Computed values

| Compound | Space group | Theory | Result |
|---|---|---|---|
| Sr2PtGeN | P21/m | r²SCAN | real part of the dielectric function at 633 nm 1.5; optical dielectric constant (imaginary part, 633 nm) 1.8 |
| K2VBr4 | Cmmm | r2SCAN+U+rVV10 | electron DOS mass mde 2.4 m_0; NC (300 K) 9.5e+19 per cm³; energy of the next same-spin conduction band above the lowest conduction band 0.17 eV; ΔE from CBM to opposite-spin CBM 0.47 eV; hole effective mass mp* 6.2 m_0; density of states effective mass of holes 3.3 m_0 |
| HoCo2Ge2 | I4/mmm, no. 139 | r²SCAN | per-atom electron population of the occupied Ho(5d) states 2.2; mean energy of the filled holmium 5d states measured from the Fermi level -2.92 eV; per-atom electron population of the occupied Co(3d) states 8.0; mean energy of the filled cobalt 3d states measured from the Fermi level -1.92 eV; per-atom electron population of the occupied Ge(4s) states 1.3; mean energy of the filled germanium 4s states measured from the Fermi level -9.48 eV |
| K3Pu(PO4)2 | P21/m, no. 11 | r²SCAN | shortest P–O bond length 1.52 Å; shortest Pu–O bond length 2.36 Å; shortest K–O bond length 2.64 Å |
| Zr5Pb3 | P63/mcm, no. 193 | r²SCAN | second-order elastic constant C11 177 GPa; second-order elastic constant C12 104 GPa; second-order elastic constant C13 44.5 GPa; second-order elastic constant C33 204 GPa; second-order elastic constant C44 41.3 GPa |
| TlCuO | I-4m2, no. 119 | r²SCAN | electric field gradient (EFG) Vzz at thallium nuclei -18.0 ×10²¹ V/m²; EFG asymmetry parameter η at the Tl site 0.87; electric field gradient (EFG) Vzz at copper nuclei -8.72 ×10²¹ V/m²; EFG asymmetry parameter η at the Cu site 0.22; Cu NQCC (absolute value) 46.4 MHz; highest Cu NQR frequency 23.4 MHz |
| C17H19ClN2O | P-1, no. 2 | r2SCAN+rVV10 | average QTAIM atomic volume of C 9.6 Å^3; average QTAIM atomic volume of H 6.6 Å^3; average QTAIM atomic volume of O 16.4 Å^3; average QTAIM atomic volume of N 12.7 Å^3; average QTAIM atomic volume of Cl 31.2 Å^3 |
| MgFeRh2 | Fm-3m, no. 225 | r²SCAN | second-order elastic constant C11 255 GPa; second-order elastic constant C12 130 GPa; second-order elastic constant C44 97.8 GPa |
| Y2Ru2Ga | Immm, no. 71 | r²SCAN | real part of the dielectric function at 633 nm 2.5; optical dielectric constant (imaginary part, 633 nm) 16 |
| trichlorotriamminerhodium(III) | P21/m, no. 11 | r2SCAN+rVV10 | per-atom electron population of the occupied Rh(4d) states 7.6; occupied Rh 4d band centre relative to the VBM -1.72 eV; per-atom electron population of the occupied N(2p) states 4.2; occupied N 2p band centre relative to the VBM -6.42 eV; per-atom electron population of the occupied H(1s) states 0.4; occupied H 1s band centre relative to the VBM -7.28 eV |
| C4H2Cl2N2S | P21/c | r2SCAN+rVV10 shifted to the HSE06 gap | refractive index at 589 nm in a direction 31° from the a axis 1.62; real part of the refractive index for E ∥ b at 589 nm 2.08; refractive index at 589 nm at 40° to the c axis 2.66 |
| ScCoIn | Pnma, no. 62 | r²SCAN | enthalpy of formation -0.3 eV atom⁻¹ |
| double perovskite Ca2ScNbO6 | - | r²SCAN | second-order elastic constant C46 2.0 GPa |
| MgPtZn11 | C2/m | r²SCAN | enthalpy of formation -0.1 eV atom⁻¹ |
| Cs2VIBr5 | I4mm, no. 107 | r2SCAN+U+rVV10 | per-atom electron population of the occupied Cs(5p) states 6.0; occupied Cs 5p band centre relative to the VBM -7.03 eV; per-atom electron population of the occupied V(3d) states 3.4; occupied V 3d band centre relative to the VBM -2.66 eV; per-atom electron population of the occupied I(5p) states 5.4; occupied I 5p band centre relative to the VBM -1.17 eV |
| C5H9N2O8Y | C2221, no. 20 | r2SCAN+rVV10 | electric field gradient (EFG) Vzz at nitrogen nuclei -5.05 ×10²¹ V/m²; EFG asymmetry parameter η at the N site 0.48; N NQCC (absolute value) 2.50 MHz; highest N NQR frequency 2.17 MHz; electric field gradient (EFG) Vzz at yttrium nuclei 4.25 ×10²¹ V/m²; EFG asymmetry parameter η at the Y site 0.76 |
| PdAuS2 | R-3m | r²SCAN | ⟨q_Bader⟩(Pd) 0.55 e; ⟨q_Bader⟩(Au) 0.15 e; ⟨q_Bader⟩(S) -0.35 e |
| SrPt2Zn2 | I4/mmm, no. 139 | r²SCAN | imaginary dielectric function ε2 (interband only) at 0.5 eV 50; imaginary dielectric function ε2 (interband only) at 0.75 eV 56; imaginary dielectric function ε2 (interband only) at 1 eV 54; imaginary dielectric function ε2 (interband only) at 1.25 eV 52; imaginary dielectric function ε2 (interband only) at 1.5 eV 32; imaginary dielectric function ε2 (interband only) at 2 eV 13 |
| Ti6AlSn | P-6m2, no. 187 | r²SCAN | mean atomic volume 17 Å³/atom |
| Ca4NiZn | C2/c, no. 15 | r²SCAN | per-atom electron population of the occupied Ni(3d) states 9.2; mean energy of the filled nickel 3d states measured from the Fermi level -1.54 eV; per-atom electron population of the occupied Zn(3d) states 10; mean energy of the filled zinc 3d states measured from the Fermi level -7.25 eV |
| AgRe4O8F13 | C2, no. 5 | r2SCAN+rVV10 | electric field gradient (EFG) Vzz at silver nuclei -1.91 ×10²¹ V/m²; EFG asymmetry parameter η at the Ag site 0.04 |
| Hf4MnBi2 | I4/mcm, no. 140 | r²SCAN | Hf-projected spin moment magnitude from a calculation with spin-orbit coupling 0.16 μB; Mn-projected spin moment magnitude from a calculation with spin-orbit coupling 2.09 μB |
| Ba3ScTe2O9 | P-3m1, no. 164 | r²SCAN | imaginary dielectric function ε2 (interband only) at 3 eV 2.9; imaginary dielectric function ε2 (interband only) at 5 eV 2.4 |
| Cs2CaMgP2 | P-4m2, no. 115 | r2SCAN+rVV10 shifted to the HSE06 gap | refractive index n (λ → ∞) 2.42; ε∞ 5.84; refractive index at a wavelength of 589 nm 2.67; Δn(λ → ∞) 0.010; birefringence (λ = 589 nm) 0.028; energy at which direct absorption first reaches 1 per micrometre 2.52 eV |
| TaFe5Al4 | P4/mmm, no. 123 | r²SCAN | Fermi-level DOS projected onto Ta 5d orbitals (per eV per Ta atom) 0.27; Fermi-level DOS projected onto Fe 3d orbitals (per eV per Fe atom) 0.48; Fermi-level DOS projected onto Al 3p orbitals (per eV per Al atom) 0.11 |
| Sr2Al3Si | Pmm2, no. 25 | r²SCAN | wavelength of the dip in reflectivity 490 nm; reflectance at the dip minimum 39 % |
| Rh5IrGa6 | Immm, no. 71 | r²SCAN | Fermi-level density of states g(EF) in the presence of SOC 0.36 per eV per atom |
| Na2HgOCl2 | Cmcm | r2SCAN + spin-orbit coupling | magnitude of the valence-band spin splitting 0.00 meV; coefficient α of the SOC-induced valence-band spin splitting 0.00 eV Å; CB spin splitting 0.00 meV; coefficient α of the linear-in-k spin splitting in the conduction band 0.00 eV Å |
| K2Cu2Te5 | Cmcm | r2SCAN+rVV10 | electric field gradient (EFG) Vzz at potassium nuclei 0.44 ×10²¹ V/m²; EFG asymmetry parameter η at the K site 0.33; K NQCC (absolute value) 0.645 MHz; highest K NQR frequency 0.328 MHz; electric field gradient (EFG) Vzz at copper nuclei 4.85 ×10²¹ V/m²; EFG asymmetry parameter η at the Cu site 0.41 |
| Rb3TlPu3Se8 | R-3m, no. 166 | r2SCAN+rVV10 | spin polarisation of the current -47 % |
| niobium disulphide | P1, no. 1 | HSE | max abs(m) in Nb atomic spheres 0.51 μB |
| YMgCu2Ga2 | P-3m1, no. 164 | r²SCAN | wavelength of the dip in reflectivity 400 nm; reflectance at the dip minimum 43 % |